First-principles data

We ran RPBE on the Se_{S}–O_{S} pair in molybdenite (MoS2) in P63/mmc (2H polytype, experimental lattice parameters, 0 charge state, C1-symmetric) and found that its mean distance from O to 3 Mo neighbours (for the defect's O) is 2.078 Å.